Simulation summary

Within r²SCAN, neutral antisite Ta on the Hf sublattice (Ta_{Hf}) (next to 4 Hf and 10 Si) in Hf3TaSi8 (space group C222, orthorhombic) (calculated in a cell of 24 atoms) is found to have a mean density of states in a window of roughly ±0.4 eV centred on EF of 0.232 states/eV per atom.
Within GGA-PBE, Co3Ni3P4 (space group Pmm2, orthorhombic) (remark: doubtful: the average over energy may be far from the value at the Fermi level itself, and can even change the other way) is found to have a mean density of states in a window of roughly ±0.4 eV centred on EF of 0.417 states/eV per atom.
Within optB88-vdW, a neutral S monovacancy (V_{S}) (site 1 of 7) in NbW3S7Se (space group Pm, monoclinic) (calculated in a cell of 24 atoms) is found to have a mean density of states in a window of roughly ±0.4 eV centred on EF of 0.253 states/eV per atom.
Within GGA-PBEsol, a neutral Nb monovacancy (V_{Nb}) (site 1 of 2) in HfNb2TiSi4 (space group R3m, rhombohedral) (calculated in a cell of 32 atoms) is found to have a mean density of states in a window of roughly ±0.4 eV centred on EF of 0.531 states/eV per atom.
Within GGA-PBEsol, Sc at the Ta position (Sc_{Ta}) in Ta2VC3 (space group I4/mmm, tetragonal) (10% Sc doping) is found to have a mean density of states in a window of roughly ±0.4 eV centred on EF of 0.403 states/eV per atom.
Zr substituting for Ta in TaP (space group P-6m2) (under -1.2% of biaxial strain in the (0001) plane, 1 in 18) was studied in GGA-PBE, where its mean density of states in a window of roughly ±0.4 eV centred on EF equals 0.220 states/eV per atom.
A neutral Rb monovacancy (V_{Rb}) in K2PtCl6-type Rb2WCl6 (calculated in a cell of 36 atoms) was studied in GGA-PBEsol (remark: doubtful: the average over energy may be far from the value at the Fermi level itself, and can even change the other way), where its mean density of states in a window of roughly ±0.4 eV centred on EF equals 0.729 states/eV per atom.
Within GGA-PBE, a neutral Mo monovacancy (V_{Mo}) in TaMoSe4 (space group P-6m2, hexagonal) (calculated in a cell of 24 atoms) is found to have a mean density of states in a window of roughly ±0.4 eV centred on EF of 0.717 states/eV per atom.
Within r²SCAN, MoVS2Se2 (space group P-6m2, hexagonal) is found to have a mean density of states in a window of roughly ±0.4 eV centred on EF of 0.089 states/eV per atom, a degree of spin polarisation around EF of -18.47 % and a maximum spin magnetic moment on a single atom of 1.082 Bohr magnetons.
Within AM05, S at the N position (S_{N}) in LaNiBN (space group P4/nmm, tetragonal) (25% S doping) is found to have a mean density of states in a window of roughly ±0.4 eV centred on EF of 0.418 states/eV per atom.
hexagonal tantalum disilicide was studied in GGA-PBEsol, where its mean density of states in a window of roughly ±0.4 eV centred on EF equals 0.300 states/eV per atom.
Within DFT-LDA, P at the S position (P_{S}) (next to 3 Sn) in MoSn3S8 (space group R-3m, rhombohedral) (site fraction 1/16) (remark: doubtful: the average over energy may be far from the value at the Fermi level itself, and can even change the other way) is found to have a mean density of states in a window of roughly ±0.4 eV centred on EF of 0.460 states/eV per atom.
Within r2SCAN+rVV10, O substituting for N (site 6 of 6) in Hf2ZrTa3N6 (space group P3m1) (1 in 24) is found to have a mean density of states in a window of roughly ±0.4 eV centred on EF of 0.288 states/eV per atom.
Within r2SCAN+D3(BJ), In4N2PSb (space group P1, triclinic) is found to have a mean density of states in a window of roughly ±0.4 eV centred on EF of 0.174 states/eV per atom.
C at the Ge position (C_{Ge}) (next to 1 Si and 3 Sn) in Si2GeSn (space group P3m1, trigonal) (site fraction 1/8) was studied in DFT-LDA, where its mean density of states in a window of roughly ±0.4 eV centred on EF equals 0.094 states/eV per atom.
Within DFT-LDA, Ta at the Nb position (Ta_{Nb}) in NbSiC2 (space group P63mc, hexagonal) (site fraction 1/8) is found to have a mean density of states in a window of roughly ±0.4 eV centred on EF of 0.390 states/eV per atom.
Ga at the Si position (Ga_{Si}) (site 4 of 5) in Sn3Si5 (space group P3m1, trigonal) (site fraction 1/20) was studied in LAK, where its mean density of states in a window of roughly ±0.4 eV centred on EF equals 0.121 states/eV per atom.
A neutral O interstitial in KMnAs (space group P4/nmm) (24-atom cell) was studied in GGA-PBE (remark: doubtful), where its mean density of states in a window of roughly ±0.4 eV centred on EF equals 0.307 states/eV per atom and its degree of spin polarisation around EF equals 7.57 %.
Al at the Mo position (Al_{Mo}) in TiMoSe4 (space group P-6m2, hexagonal) (site fraction 1/4) was studied in r2SCAN+rVV10, where its mean density of states in a window of roughly ±0.4 eV centred on EF equals 0.515 states/eV per atom.
Within r²SCAN, BaAlGe (space group P-6m2, hexagonal) is found to have a mean density of states in a window of roughly ±0.4 eV centred on EF of 0.485 states/eV per atom.
Al at the Si position (Al_{Si}) in cobalt disilicide (CoSi2) (space group I4/mmm, tetragonal) (-0.8% biaxial strain in the (001) plane, 1/16 doping) was studied in GGA-PBEsol, where its mean density of states in a window of roughly ±0.4 eV centred on EF equals 0.390 states/eV per atom.
Sr2CoMnO5 (space group P4/mmm) was studied in GGA-PBE (remark: doubtful), where its mean density of states in a window of roughly ±0.4 eV centred on EF equals 0.485 states/eV per atom and its degree of spin polarisation around EF equals -60.54 %.
Neutral antisite Hf on the Ta sublattice (Hf_{Ta}) in HfTaNbC3 (space group Imm2, orthorhombic) (calculated in a cell of 30 atoms) was studied in MS2, where its mean density of states in a window of roughly ±0.4 eV centred on EF equals 0.276 states/eV per atom.
Al at the Si position (Al_{Si}) in Heusler MnCo2Si (space group Fm-3m, cubic) (site fraction 1/8) was studied in GGA-PBEsol, where its mean density of states in a window of roughly ±0.4 eV centred on EF equals 0.389 states/eV per atom, its net spin magnetization integrated over the cell equals 39 Bohr magnetons and its maximum spin magnetic moment on a single atom equals 2.909 Bohr magnetons.